Computed values

When orthorhombic CoNi$_2$Si$_6$ in #71 (-1% [100] uniaxial strain) is calculated with DFT-PBEsol, the density of states within about 0.2 eV of the Fermi level is 0.143 states/eV per atom.
When L10 GaTi in #123 is calculated with DFT-r2SCAN, the density of states within about 0.2 eV of the Fermi level is 0.617 states/eV per atom and the mean Fermi velocity is 4.703 10⁵ m/s.
When orthorhombic Ag$_2$CoCu in #25 is calculated with DFT-PBE, the density of states within about 0.2 eV of the Fermi level is 0.934 states/eV per atom, the spin polarisation near the Fermi level is -67.56 % and the largest spin moment on one atom is 1.631 μB.
When orthorhombic ordered NbAs$_{0.5}$P$_{0.5}$ in #44 (under biaxial strain of +1% in the (100) plane) is calculated with PBE+SOC, the density of states within about 0.2 eV of the Fermi level is 0.180 states/eV per atom.